Computed values

With PBEsol, we obtain for NaCl-type magnesium telluride ((111) plane strained biaxially by +4.5%, remaining dimensions unchanged) an elastic strain energy of 35.30 meV/atom and a mean biaxial stress (tension positive) of 4.444 GPa.

Calculations on GaAl$_2$As$_3$ (I$\bar{4}$m2) (+2% [001] uniaxial strain, lateral dimensions fixed) with r2SCAN yield an elastic strain energy of 3.279 meV/atom and a uniaxial stress (tension positive) of 2.300 GPa.

With optB88-vdW, we obtain for CuZn2GaTe4 (I-42m) (-0.8% biaxial strain in the (100) plane) an elastic strain energy of 0.763 meV/atom and a mean biaxial stress (tension positive) of -0.549 GPa.

Calculations on Sr$_2$RuH$_6$ (Fm$\bar{3}$m) (+2% (001) biaxial strain) with PET-MAD-S 1.6+D3(BJ) (machine-learned potential) yield an elastic strain energy of 3.738 meV/atom and a mean biaxial stress (tension positive) of 2.445 GPa.

Calculations on Pb$_6$CdSTe$_6$ (R3m) ((0001) plane strained biaxially by +1.5%, remaining dimensions unchanged) with PBEsol yield an elastic strain energy of 4.544 meV/atom and a mean biaxial stress (tension positive) of 1.504 GPa.

Calculations on CrMn2Ni (P4/mmm) (+1.5% uniaxial strain along [100]) with MEAM (force field) yield an elastic strain energy of -0.280 meV/atom and a uniaxial stress (tension positive) of -0.573 GPa.

Calculations on BaCa$_2$P$_2$ (P$\bar{3}$m1) (+1.5% [11$\bar{2}$0] uniaxial strain) with MACE-MPA-0 (machine-learned potential) yield an elastic strain energy of 1.065 meV/atom and a uniaxial stress (tension positive) of 0.745 GPa.

With r2SCAN+SOC, we obtain for Sn6STe5 (P-3m1) (-4.5% biaxial strain in the (10-10) plane) (remark: doubtful) an elastic strain energy of 28.57 meV/atom.